crystal	space group	case	theory	remark	result
HfMnMgSe₄	Imma	neutral hafnium monovacancy, vs. pure elements, 28 atoms/cell	BEEF-vdW	doubtful: it includes the strain energy of another functional's geometry	defect formation energy 4.82 eV
Cr₂GaC (chromium gallium carbide)	R3̄m	(112̄0) surface, thickness t = 8.5 Å	DFT (r2SCAN)	doubtful: it includes the strain energy of another functional's geometry	surface energy 1.82 J/m²
Sc3PdO	Cmcm	(110) surface, 12.7 Å film	DFT-PBEsol	-	calculated band gap 0.00 eV
Rh₅W	P6̄2m	neutral rhodium monovacancy (next to 9 Rh and 3 W), calculated in a cell of 36 atoms	r2SCAN+rVV10+SOC	-	density of states within about 0.4 eV of the Fermi level 0.962 states/eV per atom
In₄AgAu₁₅	P4/mmm	-	DFT-PBEsol	-	density of states within about 0.4 eV of the Fermi level 0.327 states/eV per atom
ordered AlAs₀.₆Sb₀.₄	R3m	(112̄0) surface, thickness t = 6.2 Å	DFT (LDA)	-	calculated smallest direct gap 0.176 eV
TaAuAl	P4/nmm	-	PET-OMat-S (machine-learned potential)	-	volume 17.4 Å³ per atom
VZrO₄	C2/m	-	DFT (r2SCAN)	-	energy of formation -3.13 eV per atom
NiLaO₆I	P312	(112̄0) surface, thickness t = 5.2 Å	SOGGA	-	net moment 0.22 μB per atom
LaCuW2O8	P-1	N substituting for O (site 7 of 8), 1 in 16	DFT (r2SCAN)	-	net spin moment of the cell 1 μB; largest spin moment on one atom 0.339 μB
W2Mo2Co	Cm	(010) surface, 4.7 Å film	PBEsol+DMFT	-	largest lasting moment of a d shell in the paramagnet 0.935 μB; largest instantaneous moment of a d shell 1.827 μB; mass enhancement of the quasiparticles 1.609
NiMnRh₄Se₁₂	P1̄	-	DFT-PBEsol	-	density of states within about 0.4 eV of the Fermi level 0.425 states/eV per atom; spin polarisation near the Fermi level -14.36 %; largest spin moment on one atom 1.194 μB; energy of mixing from Rh2NiSe6 and Rh2MnSe6 in the C2/m structure -2.310 meV/atom
Ga₅In₂PAs₆	R3m	neutral interstitial arsenic, vs. pure elements, 42 atoms/cell	DFT (r2SCAN)	-	defect formation energy 3.06 eV
BiLi₂SbTe₄	P2/m	neutral antimony-on-bismuth antisite, vs. pure elements, 32 atoms/cell	r2SCAN+D3(BJ)-ATM	doubtful: it includes the strain energy of another functional's geometry	defect formation energy 0.44 eV
ordered CdS₀.₂Se₀.₈	I4̄	neutral copper at an interstitial site, vs. pure elements, 30 atoms/cell	vdW-DF3-opt1	doubtful: it includes the strain energy of another functional's geometry	defect formation energy 1.71 eV
Cu₂O₃ (copper sesquioxide)	Fdd2	(1 1 0) surface, thickness t = 14.9 Å	DFT-PBEsol	-	ionization potential 6.90 eV
Ru₃Ta₅	P4/mmm	(1 1 0) surface, thickness t = 4.5 Å	DFT (r2SCAN)	doubtful	density of states within about 0.2 eV of the Fermi level 1.134 states/eV per atom
w-indium mononitride	-	substitutional arsenic on the indium site, 1/24 substitution	hybrid DFT (HSE06)	-	substitution energy 2.06 eV
Ruddlesden-Popper Sr2TiO4	I4/mmm	Cd substituting for Sr, 1 in 10	vdW-DF3-opt2	doubtful: it includes the strain energy of another functional's geometry	substitution energy 4.84 eV
CdTlSb	-	(010) film, around 10 angstroms thick, outermost thallium swapped out for indium	DFT-PBEsol	-	mean distance to the nearest neighbour 2.931 Å; height between the outermost atoms 7.645 Å; distance from a replaced site to the nearest atom of the rest of the film 3.196 Å
Fe3Co4Al	P4/mmm	Zn substituting for Co, 1 in 16	DFT-PBEsol	-	density of states within about 0.4 eV of the Fermi level 0.709 states/eV per atom; spin polarisation near the Fermi level -46.41 %; net spin moment of the cell 54.28 μB; largest spin moment on one atom 2.771 μB
Ga₃Zn₂AuY₃	P6̄2m	-	DFT (r2SCAN)	-	volume 20.0 Å³ per atom
GaIn₂AsSb₂	I4̄m2	-	DFT-PBEsol	-	volume 30.4 Å³ per atom
GaPdMg	I4mm	(1 0 0) surface, thickness t = 4.9 Å	WC	-	work function 3.81 eV
Zn₂IrMg₂	C2/c	substitutional indium on the zinc site, 1/12 substitution	hybrid DFT (HSE06)	doubtful: it includes the strain energy of another functional's geometry	substitution energy 0.25 eV
Zr₂Hf	P6̄2m	substitutional niobium on the zirconium site (next to 6 Hf and 6 Zr), 1/24 substitution	DFT (r2SCAN)	-	lattice constant a 5.576 Å; lattice constant c 5.116 Å; mean distance from the doped site to its 12 nearest neighbours 3.163 Å; change in volume per atom -0.704 %
BiSbTe3	R3m	sheet, 1 layer	rev-vdW-DF2	-	calculated band gap 0.80 eV
HfLaGe₃	P6₃/mmc	neutral helium at an interstitial site, calculated in a cell of 30 atoms	DFT (LDA)	-	density of states within about 0.4 eV of the Fermi level 0.276 states/eV per atom
Rh8Ni	I4/mmm	(110) surface, 22.5 Å film	DFT (r2SCAN)	-	density of states within about 0.2 eV of the Fermi level 1.584 states/eV per atom
Ca2Pt7GaP3	F222	Sb substituting for P (4-fold site), 1 in 12	DFT (r2SCAN)	-	lattice constant a 5.675 Å; lattice constant b 5.674 Å; lattice constant c 27.61 Å; mean distance from the doped site to its 4 nearest neighbours 2.563 Å; change in volume per atom 2.021 %
Pt₄Co	R3̄m	-	MEAM (force field)	-	bulk modulus 272 GPa
KGaSe2	C2/c	(001) surface, 5.4 Å film	HISS	doubtful: it includes the strain energy of another functional's geometry	surface energy 0.30 J/m²